compound  system  theory  remark  E_bind vs. free atom (> 0 if bound) [eV]
Rh/H/Ge(100)-(2×1) (single Rh adatom, one H per dimer atom)  including any reaction with the surface  DFT-PBEsol  the same calculation in r2SCAN+rVV10 missed its lab check; it reacts with the surface, and a lower structure may well be missing  5.10
a single Rh adatom on monolayer 1T-HfS2  including any reaction with the surface  rev-vdW-DF2  the same calculation in r2SCAN+rVV10 missed its lab check; it reacts with the surface, and a lower structure may well be missing  4.66
single Rh adatom on bare Si0.5Ge0.5(100), with buckled dimers (p(2×2))  including any reaction with the surface  r²SCAN+rVV10  this method missed its lab check; an atom lies within the surface; it reacts with the surface, and a lower structure may well be missing  5.28
isolated Sn atom adsorbed on a bare, distorted cubic TaN(100) slab  unreacted with the surface  RPBE  the same calculation in r2SCAN+rVV10 missed its lab check; a soft, vacancy-free slab, unlike the real crystal  2.66
Ir_1 on Ag(111)  unreacted with the surface  DFT-PBEsol  the same calculation in r2SCAN+rVV10 missed its lab check  3.86
a single Zn adatom on monolayer WSe2  unreacted with the surface  DFT-PBEsol  the same calculation in r2SCAN+rVV10 missed its lab check  0.14
single Cu adatom on fluorinated α-Al2O3(0001), with 15.3 bridging F per nm²  unreacted with the surface  DFT-PBEsol  the same calculation in r2SCAN+rVV10 missed its lab check  0.02
one Ag atom adsorbed on O-covered TiN(111) (1 ML O at the positions of the next N plane)  unreacted with the surface  RPBE  the same calculation in r2SCAN+rVV10 missed its lab check; an idealized termination  0.53
a single Ru adatom on monolayer WS2  unreacted with the surface  HSE06+D3(BJ)//r²SCAN+rVV10  the same calculation in r2SCAN+rVV10 missed its lab check  2.45
isolated Mg atom on H–Si(111) with one H bonded to every outermost Si atom  unreacted with the surface  r²SCAN+rVV10  this method missed its lab check  0.11
single Mo adatom on α-cristobalite SiO2(101) with 4.9 Si-CH3 per nm²  unreacted with the surface  r²SCAN+rVV10  this method missed its lab check; rests on an intact structure that is metastable against reacting with the surface  0.24
a single Cu adatom on Al(111)  unreacted with the surface  r²SCAN+rVV10  this method missed its lab check  3.08
Co_1 on Ti(0001)  unreacted with the surface  r²SCAN+rVV10  this method missed its lab check; the slab's magnetism may be an artefact  4.15
Zn_1 on Ru(0001)  unreacted with the surface  RPBE  the same calculation in r2SCAN+rVV10 missed its lab check  1.23
a single Rh adatom on bare MgO(100)  unreacted with the surface  rev-vdW-DF2  the same calculation in r2SCAN+rVV10 missed its lab check  1.72
a single Mo adatom on Cu(100)  unreacted with the surface  DFT-PBEsol  the same calculation in r2SCAN+rVV10 missed its lab check  3.16
single Au adatom on monolayer MoS2  unreacted with the surface  DFT-PBEsol  the same calculation in r2SCAN+rVV10 missed its lab check  0.99
Mo_1 on Pt(111)  unreacted with the surface  DFT-PBEsol  the same calculation in r2SCAN+rVV10 missed its lab check  5.44
Pd_1 on clean GaN(10-10)  unreacted with the surface  HSE06+D3(BJ)//r²SCAN+rVV10  the same calculation in r2SCAN+rVV10 missed its lab check  2.52
Ni/β-Si3N4(0001) (single adatom, clean surface)  unreacted with the surface  HSE06+D3(BJ)//r²SCAN+rVV10  the same calculation in r2SCAN+rVV10 missed its lab check; the surface is metastable, as it has a lower form  3.96
Ag_1 on Co(0001)  unreacted with the surface  r²SCAN+rVV10  this method missed its lab check  2.83
single Mo adatom on monolayer MoTe2  unreacted with the surface  r²SCAN+rVV10  this method missed its lab check; an atom lies within the surface  3.24
single Ir adatom on bare rutile TiO2(110)  unreacted with the surface  HSE06+D3(BJ)//r²SCAN+rVV10  the same calculation in r2SCAN+rVV10 missed its lab check; depends on the slab's thickness  2.42
Mo_1 on clean ZrN(100)  unreacted with the surface  r²SCAN+rVV10  this method missed its lab check  2.69
single Au adatom on monolayer h-BN  unreacted with the surface  rev-vdW-DF2  the same calculation in r2SCAN+rVV10 missed its lab check  0.38